DFT results

compound & symmetry & case & theory & remark & result \\
\hline
calcium silver copper phosphide Ca$_2$AgCu$_3$P$_4$ & P$\bar{4}$m2 & point defect Sb$_{\mathrm{P}}$ (site 3 of 3), Sb doping level: 25% & LDA & doubtful & optical constant n at 589 nm 3.110 \\
YB$_2$C$_2$(101) surface & I4/mcm & slab thickness = 8.5 Å & GGA-PBEsol & - & density of electronic states g(E) within roughly 0.2 eV on either side of the Fermi level 0.184 states/eV per atom \\
TiNb2Ga2 & P4/mbm & Ta substituting for Ti, 1 in 6 & r²SCAN & - & density of electronic states g(E) within roughly 0.4 eV on either side of the Fermi level 0.665 states/eV per atom \\
Sc$_5$Ge$_2$Te$_2$ & Cmce & - & GGA-PBEsol & - & density of electronic states g(E) within roughly 0.4 eV on either side of the Fermi level 0.805 states/eV per atom \\
Nb-W-Mn compound Nb$_{14}$WMn & P4/mmm & point defect V$_{\mathrm{Nb}}^{0}$ (site 2 of 5), 32-atom cell, chemical potentials of the pure elements & HSE06 & doubtful: it includes the strain energy of another functional's geometry & formation enthalpy 2.29 eV \\
Sr-Mg-Cu compound SrMgCu$_2$ & P6$_3$/mmc & point defect Cu$_{\mathrm{Mg}}^{0}$, 32-atom cell, chemical potentials of the pure elements & GGA-PBEsol & - & formation enthalpy 0.19 eV \\
In2NP & P3m1 & Sn substituting for P (site 3 of 4), 8.33% Sn & GGA-PBEsol & - & calculated HOMO-LUMO gap 0.000 eV \\
W$_2$NbS$_4$Te$_2$ & P1 & - & r2SCAN+rVV10 & - & unit-cell parameter a 3.360 Å; cell parameter along the b axis 7.528 Å; unit-cell parameter c 8.263 Å \\
SrMnCr2O8 & P-3, No. 147 & - & r2SCAN-L & not the ground state & largest atomic spin magnetic moment 4.192 μ_B \\
delta-AuSn & P63/mmc & Si substituting for Sn, 12.5% Si & HSEsol & - & density of electronic states g(E) within roughly 0.4 eV on either side of the Fermi level 0.302 states/eV per atom \\
K2CdSnS4 & I-42m & - & TASK & - & calculated lowest direct band-gap energy E$_{dir}$ 3.714 eV \\
La-Rh-Sn compound La$_6$RhSn$_2$ & P31m & point defect Rh$_{\mathrm{i}}^{0}$, 27-atom cell, chemical potentials of the pure elements & r²SCAN & - & formation enthalpy -1.84 eV \\